First-principles data

According to BEEF-vdW on rescaled rev-vdW-DF2 geometries, Pd substituting for one Ni atom in the outermost layer of the ferromagnetic Ni(100) surface (remark: the same calculation in rev-vdW-DF2 missed its lab check on pure metals) has a formation energy of substitutional Pd on the Ni site, referenced to solid Pd and ferromagnetic solid Ni of -0.34 eV and an impurity segregation energy, E(this site) − E(same site type 5.2 Å deep) of -0.61 eV.
According to r2SCAN+rVV10 on rescaled rev-vdW-DF2 geometries, the Si-terminated ZrSi2(021) surface with one Si atom at 0.4 Å depth replaced by As (lattice parameters c < a < b) (remark: the same calculation in rev-vdW-DF2 missed its lab check on pure metals) has a substitution energy E_sub with AsH3 gas minus 3/2 H2 as the As reservoir and solid Si as the Si reservoir of -1.88 eV and an impurity segregation energy, E(this site) − E(same site type 5.3 Å deep) of -1.00 eV.
At the RPBE on rescaled rev-vdW-DF2 geometries level, Pd in place of one Ti atom 2.2 Å below the Ti(0001) surface (remark: the same calculation in rev-vdW-DF2 missed its lab check on pure metals; magnetic, but relaxed without spin) shows an E_sub (Pd replacing Ti, solid Pd and Ti as references) of -0.56 eV and an impurity segregation energy, E(this site) − E(same site type 4.5 Å deep) of 0.35 eV.
According to r²SCAN, Nb-site Zr in amorphous Ni60Nb40 (arithmetic mean over sites) (remark: not checked against measurements; a learned potential made the glass; only 2 sites gave a value) has a substitution energy with bulk Zr and bulk Nb as reference states of -0.38 eV.
According to r2SCAN+rVV10 on rescaled rev-vdW-DF2 geometries, Cu in place of one Al atom 2.9 Å below the Al-terminated NiAl(100) surface (remark: the same calculation in rev-vdW-DF2 missed its lab check on pure metals; the clean slab may be magnetic) has an E_sub (Cu replacing Al, solid Cu and Al as references) of 1.00 eV.
According to BEEF-vdW on rescaled rev-vdW-DF2 geometries, Mo in place of one Si atom in the top plane of the Mo/Si-terminated tetragonal MoSi2(110) surface (remark: the same calculation in rev-vdW-DF2 missed its lab check on pure metals) has an E_sub (Mo replacing Si, solid Mo and Si as references) of 0.62 eV and an impurity segregation energy, E(this site) − E(same site type 4.5 Å deep) of -2.46 eV.
According to BEEF-vdW on rescaled rev-vdW-DF2 geometries, Sc-substituted tetragonal WSi2(112) (Si-terminated, one Si → Sc, site depth 0.5 Å) (Sc displaced from the lattice site after relaxation) (remark: the same calculation in rev-vdW-DF2 missed its lab check on pure metals) has an E_sub (Sc replacing Si, solid Sc and Si as references) of -0.85 eV and an impurity segregation energy, E(this site) − E(same site type 4.4 Å deep) of -1.92 eV.
At the RPBE on rescaled rev-vdW-DF2 geometries level, the Si-terminated TaSi2(10-12) surface with one Si atom at 4.2 Å depth replaced by H (including vacancy formation, with H sitting at the side of the vacancy) (remark: the same calculation in rev-vdW-DF2 missed its lab check on pure metals) shows an E_f(H_Si) with μ_H = ½ E(H2, g) and μ_Si from bulk Si of 2.43 eV.